First-principles data

Q: What does PBE0@PBE give for cubic cadmium selenide (space group F4̄3m, No. 216) (+1.6% biaxial strain in the (111) plane)?
A: The calculated lowest direct band-gap energy E_dir is 1.931 eV.
Measurements on unstrained CdSe (sphalerite, F-43m) find a band gap of 1.7 eV (300 K, direct).

Q: What does HSE06@PBE give for cubic perovskite potassium magnesium fluoride (space group Pm3̄m, No. 221) (on the lattice of RbMgF3)?
A: The calculated lowest direct band-gap energy E_dir is 9.376 eV.